| compound | space group | system | theory | remark | result |
|---|---|---|---|---|---|
| La4CoGa | C2/c | - | r²SCAN+rVV10 | - | bulk elastic modulus 22 GPa |
| AgNb2Te4 | C2/m, monoclinic | - | r²SCAN+rVV10 | - | surface energy for the energetically favored orientation and termination 0.33 J m-2; WF of the most easily formed facet in its most stable termination 5.22 eV |
| Fe3Ir13 | Amm2, orthorhombic | - | r2SCAN | - | maximum magnetic moment on an individual atom 3.21 Bohr magnetons; volume magnetization μ0M 0.00 T; absolute spin polarisation at the Fermi level 0.00 %; energy gain of the FM state over the most stable alternative spin configuration -85 meV per magnetic atom |
| BiGaTeO6 | P312 | (0001) surface, atoms: as cut, against: SiC | band alignment (HSE06, as a correction to r²SCAN) | - | HSE06 conduction band offset relative to cubic SiC 3.87 eV; HSE06 valence band offset (hole barrier) from cubic SiC -2.46 eV; HSE06 barrier height min(Φe, Φh) from SiC (cubic) -2.46 eV |
| NdGaSi | I4_1md, tetragonal | (112) facet, sites: 1 | RPA, on RPBE's structures | - | E_ads(H) from the RPA -0.19 eV |
| Cu2Te3 | C2/m | (112) surface | optB86b-vdW | - | electron work function 5.00 eV |
| BaLa7Y24O48 | P-1, triclinic | - | HSE06 | - | average volume per atom 15.7 Å³ per atom |
| AgCuAl2Te2Se2 | C2, monoclinic | - | r²SCAN+rVV10 | - | shear modulus G 22 GPa; Young's modulus E 58 GPa |
| Hf3Zn3N | Fd-3m, cubic | face: (1 1 1) | r²SCAN+rVV10 | - | surface energy of the most stable (111) termination 1.99 J m-2; WF of the (111) termination with the lowest surface energy 4.25 eV |
| half-Heusler NiZnSb | - | - | r2SCAN | - | bulk elastic modulus 112 GPa |
| BaSr2I6 | C2/c, monoclinic | - | r2SCAN | - | calculated band gap Eg 4.51 eV |
| MgCd3Te4 | Amm2, orthorhombic | Ag interstitial defect | r²SCAN+rVV10 | may include the filling of a band | single-atom silver binding energy in the host -1.87 eV |